Simulation summary

BEEF-vdW predicts that MnRu3In4Sn4 (P4) (remark: doubtful: it includes the strain energy of another functional's geometry) has a mixing energy relative to RuInSn and MnInSn in the P4/mbm structure of -1.920 meV/atom.